We ran RPBE on Si diffusion along the Σ13 symmetric tilt grain boundary of bcc Mo with boundary plane (510) and tilt axis [001] (remark: the same calculation in r2SCAN missed its lab check) and found that its segregation energy from the energetically most favorable site in bulk molybdenum (negative if exothermic) is -0.99 eV.